Simulation summary

We ran r²SCAN with half a core hole on an O atom (neighbours In at 2.11 Å (which has 5 O), In at 2.11 Å (6 O), In at 2.22 Å (6 O)) in amorphous oxide of In and Ga in the atomic ratio 3:1 (pristine structure from quench run 4, 1 eV line broadening, absolute energy scale set by the measured peak of ZnO) (remark: such values missed their lab check; a learned potential made the glass) and found that its O K-edge onset energy (σ = 0.25 Mb) is 531.12 eV, its absorption-weighted mean photon energy ⟨E⟩ at the O K edge from 528 to 548 eV is 537.78 eV, its energy position of peak 1 of 2 in the O K-edge X-ray absorption near-edge structure is 533.4 eV and its position of the 2nd of 2 oxygen K-edge absorption peaks is 539.0 eV.
When an O atom (neighbours Zn at 1.95 Å (which has 4 O), Zn at 2.00 Å (5 O), In at 2.08 Å (5 O), Zn at 2.39 Å (5 O)) in amorphous In-Ga-Zn oxide (In:Ga:Zn = 3:1:2) (defect-free, quenched sample 1, 1 eV broadening, energy scale calibrated to ZnO's measured peak) is calculated with LAK with a full core hole on r²SCAN geometries (remark: such values missed their lab check; a learned potential made the glass), the O K-edge onset energy (σ = 0.25 Mb) is 531.24 eV, the absorption-weighted mean photon energy ⟨E⟩ at the O K edge from 528 to 548 eV is 538.43 eV, the energy position of peak 1 of 4 in the O K-edge X-ray absorption near-edge structure is 535.1 eV, the position of the 2nd of 4 oxygen K-edge absorption peaks is 537.3 eV, the O K-edge XANES peak position (peak 3 of 4) is 539.8 eV and the O K-edge XANES peak energy (peak 4 of 4) is 541.7 eV.
We ran LAK with a full core hole on r²SCAN geometries on an O atom (neighbours Zn at 2.00 Å (which has 4 O), In at 2.10 Å (5 O), In at 2.16 Å (6 O), In at 2.53 Å (6 O)) in non-crystalline In–Ga–Zn oxide with [In]:[Ga]:[Zn] = 3:1:1 (pristine structure from quench run 4, 1 eV line broadening, absolute energy scale set by the measured peak of ZnO) (remark: such values missed their lab check; a learned potential made the glass) and found that its O K-edge onset energy (σ = 0.25 Mb) is 531.44 eV, its absorption-weighted mean photon energy ⟨E⟩ at the O K edge from 528 to 548 eV is 538.11 eV, its energy position of peak 1 of 3 in the O K-edge X-ray absorption near-edge structure is 533.6 eV, its position of the 2nd of 3 oxygen K-edge absorption peaks is 536.3 eV and its O K-edge XANES peak position (peak 3 of 3) is 541.2 eV.
We ran LAK with a full core hole on r²SCAN geometries on an O atom (neighbours Ga at 1.81 Å (which has 4 O), In at 2.11 Å (5 O), In at 2.34 Å (5 O); 2.06 Å from the defect) at an O vacancy (charge +2; the missing O was bonded to 1 In, 1 Ga and 1 Zn; nearest metals Zn at 1.7 Å, Ga at 2.0 Å, In at 2.3 Å, Ga at 2.6 Å and Ga at 2.8 Å) in non-crystalline In–Ga–Zn oxide with [In]:[Ga]:[Zn] = 1:3:2 (broadening = 1 eV, energy calibrated to expt. ZnO peak) (remark: such values missed their lab check; a learned potential made the glass) and found that its O K-edge onset energy (σ = 0.25 Mb) is 531.44 eV, its absorption-weighted mean photon energy ⟨E⟩ at the O K edge from 528 to 548 eV is 538.37 eV, its energy position of peak 1 of 3 in the O K-edge X-ray absorption near-edge structure is 532.7 eV, its position of the 2nd of 3 oxygen K-edge absorption peaks is 536.1 eV and its O K-edge XANES peak position (peak 3 of 3) is 540.8 eV.
We ran LAK with a full core hole on r²SCAN geometries on an O atom (neighbours Ga at 1.88 Å (which has 4 O), Zn at 1.97 Å (4 O), In at 2.06 Å (4 O); 2.78 Å from the defect) at an O vacancy (charge +2; the missing O was bonded to 3 In and 1 Ga; nearest metals Ga at 2.1 Å, In at 2.3 Å, In at 2.4 Å, In at 2.5 Å and Zn at 3.1 Å) in amorphous InGaZnO4 (1 eV broadening, energy scale calibrated to ZnO's measured peak) (remark: such values missed their lab check; a learned potential made the glass; includes a lasting rearrangement of the glass) and found that its O K-edge onset energy (σ = 0.25 Mb) is 531.84 eV, its absorption-weighted mean photon energy ⟨E⟩ at the O K edge from 528 to 548 eV is 538.57 eV, its energy position of peak 1 of 2 in the O K-edge X-ray absorption near-edge structure is 535.1 eV and its position of the 2nd of 2 oxygen K-edge absorption peaks is 537.7 eV.
We ran r²SCAN with half a core hole on a random O atom in non-crystalline In–Ga–Zn oxide with [In]:[Ga]:[Zn] = 1:1:2 (undefected) (remark: such values missed their lab check; a learned potential made the glass) and found that its O K-edge XAS onset energy averaged over the 6 sites coordinated by 1 In, 1 Ga and 1 Zn (at a cross section of 0.25 Mb, broadened by 1 eV, aligned to the experimental ZnO peak) is 531.93 eV, its average O K-edge NEXAFS onset energy (5 sites each bonded to 1 In and 3 Zn, 0.25 Mb cross-section criterion, 1 eV broadening, aligned using the experimental ZnO peak) is 531.98 eV, its O K-edge XAS centroid (528–548 eV, 1 eV broadening, calibrated to the measured ZnO peak, averaged over 32 sites) is 538.85 eV, its spectral centre of mass of the O K-edge absorption (528 to 548 eV, 1 eV smearing, calibrated using the measured peak of ZnO, minimum among 32 sites) is 538.19 eV, its O K-edge XANES centroid energy (max. of 32 sites, range 528–548 eV, broadening 1 eV, calibrated to the expt. ZnO peak) is 539.36 eV and its 1-sigma spread of the intensity-weighted mean energy of the O K-edge absorption over 32 sites is 0.26 eV.
We ran r²SCAN with a full core hole on an O atom (of a hydroxyl; neighbours Zn at 2.06 Å (which has 5 O), Ga at 2.08 Å (5 O), In at 2.12 Å (6 O); H at 0.997 Å; 1.0 Å from the defect) at interstitial H (charge +1; as a hydroxyl; nearest metals Zn at 2.5 Å, Ga at 2.5 Å, In at 2.6 Å, Ga at 2.7 Å and In at 2.8 Å) in non-crystalline In–Ga–Zn oxide with [In]:[Ga]:[Zn] = 2:1:1 (broadening = 1 eV, energy calibrated to expt. ZnO peak) (remark: such values missed their lab check; a learned potential made the glass) and found that its O K-edge onset energy (σ = 0.25 Mb) is 534.15 eV, its absorption-weighted mean photon energy ⟨E⟩ at the O K edge from 528 to 548 eV is 539.58 eV, its energy position of peak 1 of 2 in the O K-edge X-ray absorption near-edge structure is 537.5 eV and its position of the 2nd of 2 oxygen K-edge absorption peaks is 540.0 eV.
When an O atom (neighbours Zn at 1.96 Å (which has 4 O), Zn at 1.98 Å (4 O), Zn at 2.00 Å (4 O), Zn at 2.00 Å (4 O)) in amorphous oxide of In and Zn in the atomic ratio 1:3 (pristine structure from quench run 4, 1 eV line broadening, absolute energy scale set by the measured peak of ZnO) is calculated with r²SCAN with a full core hole (remark: such values missed their lab check; a learned potential made the glass), the O K-edge onset energy (σ = 0.25 Mb) is 532.29 eV, the absorption-weighted mean photon energy ⟨E⟩ at the O K edge from 528 to 548 eV is 538.56 eV, the energy position of peak 1 of 4 in the O K-edge X-ray absorption near-edge structure is 535.1 eV, the position of the 2nd of 4 oxygen K-edge absorption peaks is 540.9 eV, the O K-edge XANES peak position (peak 3 of 4) is 543.7 eV and the O K-edge XANES peak energy (peak 4 of 4) is 547.1 eV.
We ran r²SCAN with half a core hole on an O atom (of a hydroxyl; neighbours In at 2.21 Å (which has 6 O), In at 2.25 Å (5 O), In at 2.37 Å (6 O); H at 1.000 Å; 1.0 Å from the defect) at interstitial H (charge +1; as a hydroxyl; nearest metals Zn at 2.3 Å, In at 2.6 Å, In at 2.7 Å, In at 2.8 Å and In at 2.9 Å) in non-crystalline In–Ga–Zn oxide with [In]:[Ga]:[Zn] = 5:1:3 (broadening = 1 eV, energy calibrated to expt. ZnO peak) (remark: such values missed their lab check; a learned potential made the glass) and found that its O K-edge onset energy (σ = 0.25 Mb) is 532.71 eV, its absorption-weighted mean photon energy ⟨E⟩ at the O K edge from 528 to 548 eV is 540.06 eV, its energy position of peak 1 of 3 in the O K-edge X-ray absorption near-edge structure is 534.0 eV, its position of the 2nd of 3 oxygen K-edge absorption peaks is 536.5 eV and its O K-edge XANES peak position (peak 3 of 3) is 540.5 eV.
We ran LAK with a full core hole on r²SCAN geometries on an O atom (neighbours Ga at 1.91 Å (which has 5 O), Ga at 1.94 Å (5 O), Ga at 1.96 Å (5 O)) in am-Ga$_{2}$O$_{3}$ (pristine structure from quench run 4, 1 eV line broadening, absolute energy scale set by the measured peak of ZnO) (remark: such values missed their lab check; a learned potential made the glass) and found that its O K-edge onset energy (σ = 0.25 Mb) is 532.26 eV, its absorption-weighted mean photon energy ⟨E⟩ at the O K edge from 528 to 548 eV is 538.96 eV, its energy position of peak 1 of 3 in the O K-edge X-ray absorption near-edge structure is 534.1 eV, its position of the 2nd of 3 oxygen K-edge absorption peaks is 539.6 eV and its O K-edge XANES peak position (peak 3 of 3) is 542.6 eV.
When an O atom (neighbours In at 2.02 Å (which has 5 O), In at 2.06 Å (6 O), In at 2.20 Å (6 O)) in non-crystalline In–Ga–Zn oxide with [In]:[Ga]:[Zn] = 4:1:1 (pristine structure from quench run 1, 1 eV line broadening, absolute energy scale set by the measured peak of ZnO) is calculated with r²SCAN with a full core hole (remark: such values missed their lab check; a learned potential made the glass), the O K-edge onset energy (σ = 0.25 Mb) is 530.99 eV, the absorption-weighted mean photon energy ⟨E⟩ at the O K edge from 528 to 548 eV is 538.33 eV, the energy position of peak 1 of 2 in the O K-edge X-ray absorption near-edge structure is 532.8 eV and the position of the 2nd of 2 oxygen K-edge absorption peaks is 540.0 eV.
We ran r²SCAN with half a core hole on an O atom (neighbours Ga at 1.88 Å (which has 4 O), In at 2.05 Å (5 O), In at 2.06 Å (5 O); 2.43 Å from the defect) at an O vacancy (charge 0; the missing O was bonded to 3 In and 1 Zn; nearest metals Zn at 1.8 Å, In at 2.1 Å, In at 2.6 Å, In at 2.7 Å and Ga at 3.1 Å) in non-crystalline In–Ga–Zn oxide with [In]:[Ga]:[Zn] = 4:2:3 (broadening = 1 eV, energy calibrated to expt. ZnO peak) (remark: such values missed their lab check; a learned potential made the glass) and found that its O K-edge onset energy (σ = 0.25 Mb) is 531.21 eV, its absorption-weighted mean photon energy ⟨E⟩ at the O K edge from 528 to 548 eV is 538.75 eV, its energy position of peak 1 of 5 in the O K-edge X-ray absorption near-edge structure is 532.8 eV, its position of the 2nd of 5 oxygen K-edge absorption peaks is 534.9 eV, its O K-edge XANES peak position (peak 3 of 5) is 537.0 eV and its O K-edge XANES peak energy (peak 4 of 5) is 539.3 eV.
We ran r²SCAN with half a core hole on an O atom (neighbours In at 2.10 Å (which has 5 O), In at 2.10 Å (5 O), In at 2.10 Å (5 O); 3.16 Å from the defect) at an O vacancy (charge +2; the missing O was bonded to 3 In; nearest metals In at 2.1 Å, In at 2.1 Å, In at 2.3 Å, In at 3.5 Å and In at 3.6 Å) in am-In$_{2}$O$_{3}$ (broadening = 1 eV, energy calibrated to expt. ZnO peak) (remark: such values missed their lab check; a learned potential made the glass; includes a lasting rearrangement of the glass) and found that its O K-edge onset energy (σ = 0.25 Mb) is 531.20 eV, its absorption-weighted mean photon energy ⟨E⟩ at the O K edge from 528 to 548 eV is 538.11 eV, its energy position of peak 1 of 2 in the O K-edge X-ray absorption near-edge structure is 533.1 eV and its position of the 2nd of 2 oxygen K-edge absorption peaks is 538.1 eV.
When an O atom (neighbours Zn at 1.89 Å (which has 4 O), Zn at 1.99 Å (4 O), Zn at 2.03 Å (4 O), Zn at 2.08 Å (4 O)) in non-crystalline In–Ga–Zn oxide with [In]:[Ga]:[Zn] = 1:1:4 (pristine structure from quench run 4, 1 eV line broadening, absolute energy scale set by the measured peak of ZnO) is calculated with r²SCAN with half a core hole (remark: such values missed their lab check; a learned potential made the glass), the O K-edge onset energy (σ = 0.25 Mb) is 532.06 eV, the absorption-weighted mean photon energy ⟨E⟩ at the O K edge from 528 to 548 eV is 538.71 eV, the energy position of peak 1 of 3 in the O K-edge X-ray absorption near-edge structure is 535.8 eV, the position of the 2nd of 3 oxygen K-edge absorption peaks is 541.0 eV and the O K-edge XANES peak position (peak 3 of 3) is 547.3 eV.
When an O atom (neighbours Ga at 1.92 Å (which has 5 O), Zn at 2.03 Å (5 O), In at 2.14 Å (6 O), In at 2.28 Å (6 O)) in non-crystalline In–Ga–Zn oxide with [In]:[Ga]:[Zn] = 2:2:1 (pristine structure from quench run 1, 1 eV line broadening, absolute energy scale set by the measured peak of ZnO) is calculated with r²SCAN with half a core hole (remark: such values missed their lab check; a learned potential made the glass), the O K-edge onset energy (σ = 0.25 Mb) is 531.05 eV, the absorption-weighted mean photon energy ⟨E⟩ at the O K edge from 528 to 548 eV is 539.21 eV, the energy position of peak 1 of 3 in the O K-edge X-ray absorption near-edge structure is 534.5 eV, the position of the 2nd of 3 oxygen K-edge absorption peaks is 538.8 eV and the O K-edge XANES peak position (peak 3 of 3) is 541.7 eV.
When an O atom (neighbours Ga at 1.90 Å (which has 4 O), Ga at 1.96 Å (4 O), In at 2.27 Å (5 O), In at 2.32 Å (5 O); 2.5 Å from the defect) at an O vacancy (charge +2; the missing O was bonded to 1 In and 2 Ga; nearest metals In at 2.1 Å, Ga at 2.2 Å, Ga at 2.3 Å, Ga at 2.7 Å and Ga at 3.2 Å) in amorphous oxide of In and Ga in the atomic ratio 1:1 (broadening = 1 eV, energy calibrated to expt. ZnO peak) is calculated with r²SCAN with half a core hole (remark: such values missed their lab check; a learned potential made the glass; includes a lasting rearrangement of the glass), the O K-edge onset energy (σ = 0.25 Mb) is 532.36 eV, the absorption-weighted mean photon energy ⟨E⟩ at the O K edge from 528 to 548 eV is 538.77 eV, the energy position of peak 1 of 3 in the O K-edge X-ray absorption near-edge structure is 535.7 eV, the position of the 2nd of 3 oxygen K-edge absorption peaks is 537.1 eV and the O K-edge XANES peak position (peak 3 of 3) is 538.9 eV.
We ran LAK with a full core hole on r²SCAN geometries on an O atom (neighbours Ga at 1.89 Å (which has 4 O), In at 2.14 Å (6 O), In at 2.18 Å (5 O), In at 2.47 Å (6 O)) in non-crystalline In–Ga–Zn oxide with [In]:[Ga]:[Zn] = 1:2:1 (pristine structure from quench run 4, 1 eV line broadening, absolute energy scale set by the measured peak of ZnO) (remark: such values missed their lab check; a learned potential made the glass) and found that its O K-edge onset energy (σ = 0.25 Mb) is 531.97 eV, its absorption-weighted mean photon energy ⟨E⟩ at the O K edge from 528 to 548 eV is 538.22 eV, its energy position of peak 1 of 2 in the O K-edge X-ray absorption near-edge structure is 533.4 eV and its position of the 2nd of 2 oxygen K-edge absorption peaks is 538.1 eV.
When an O atom (neighbours In at 2.01 Å (which has 5 O), Zn at 2.08 Å (4 O), In at 2.12 Å (6 O), In at 2.38 Å (6 O)) in amorphous oxide of In and Zn in the atomic ratio 1:1 (pristine structure from quench run 2, 1 eV line broadening, absolute energy scale set by the measured peak of ZnO) is calculated with r²SCAN with a full core hole (remark: such values missed their lab check; a learned potential made the glass), the O K-edge onset energy (σ = 0.25 Mb) is 531.11 eV, the absorption-weighted mean photon energy ⟨E⟩ at the O K edge from 528 to 548 eV is 538.44 eV, the energy position of peak 1 of 3 in the O K-edge X-ray absorption near-edge structure is 533.3 eV, the position of the 2nd of 3 oxygen K-edge absorption peaks is 538.3 eV and the O K-edge XANES peak position (peak 3 of 3) is 544.1 eV.
We ran LAK with a full core hole on r²SCAN geometries on a hydroxyl's O at interstitial H (charge +1) in amorphous In-Ga-Zn oxide (In:Ga:Zn = 10:1:1) (remark: such values missed their lab check; a learned potential made the glass; some sites aren't minima in HSE06; some sites include a lasting rearrangement of the glass) and found that its mean O K-edge NEXAFS onset of the 7 sites having 3 In as bonded neighbours (threshold of 0.25 Mb, spectra broadened by 1 eV and calibrated to the experimental peak of ZnO) is 533.30 eV, its O K-edge XAS centroid (528–548 eV, 1 eV broadening, calibrated to the measured ZnO peak, averaged over 15 sites) is 539.24 eV, its spectral centre of mass of the O K-edge absorption (528 to 548 eV, 1 eV smearing, calibrated using the measured peak of ZnO, minimum among 15 sites) is 538.74 eV, its O K-edge XANES centroid energy (max. of 15 sites, range 528–548 eV, broadening 1 eV, calibrated to the expt. ZnO peak) is 539.82 eV, its 1-sigma spread of the intensity-weighted mean energy of the O K-edge absorption over 15 sites is 0.33 eV and its 4-site mean of the normalised first moment M$_{1}$/M$_{0}$ of the O K-edge XAS for absorbers bonded to 2 In (528–548 eV integration window, 1 eV broadening, calibrated against the measured ZnO peak) is 539.31 eV.
When an O atom (neighbours Zn at 1.90 Å (which has 4 O), Zn at 1.96 Å (4 O), Zn at 1.98 Å (5 O), Zn at 2.03 Å (4 O)) in amorphous In-Ga-Zn oxide (In:Ga:Zn = 5:1:6) (defect-free, quenched sample 2, 1 eV broadening, energy scale calibrated to ZnO's measured peak) is calculated with r²SCAN with a full core hole (remark: such values missed their lab check; a learned potential made the glass), the O K-edge onset energy (σ = 0.25 Mb) is 531.81 eV, the absorption-weighted mean photon energy ⟨E⟩ at the O K edge from 528 to 548 eV is 538.90 eV, the energy position of peak 1 of 2 in the O K-edge X-ray absorption near-edge structure is 534.6 eV and the position of the 2nd of 2 oxygen K-edge absorption peaks is 546.6 eV.
We ran r²SCAN with half a core hole on an O atom (neighbours Ga at 1.79 Å (which has 4 O), Zn at 1.89 Å (4 O), Zn at 1.97 Å (5 O)) in non-crystalline In–Ga–Zn oxide with [In]:[Ga]:[Zn] = 1:3:6 (pristine structure from quench run 2, 1 eV line broadening, absolute energy scale set by the measured peak of ZnO) (remark: such values missed their lab check; a learned potential made the glass) and found that its O K-edge onset energy (σ = 0.25 Mb) is 532.35 eV, its absorption-weighted mean photon energy ⟨E⟩ at the O K edge from 528 to 548 eV is 539.03 eV, its energy position of peak 1 of 2 in the O K-edge X-ray absorption near-edge structure is 536.3 eV and its position of the 2nd of 2 oxygen K-edge absorption peaks is 541.6 eV.